Calculated properties

Formula	Space group	System	Functional	Conduction-band effective mass [m0]
monoclinic ordered Ge0.5Si0.5O2	C2, No. 5	-	DFT-LDA	0.55
BeZn2S2Se	P3m1	-	DFT (PBE)	0.18
orthorhombic SrZrO3	Pnma, No. 62	-0.75% uniaxial strain parallel to [010]	rev-vdW-DF2	0.66
cubic Cs4ZnCl6	Im-3m, No. 229	-	WC	0.52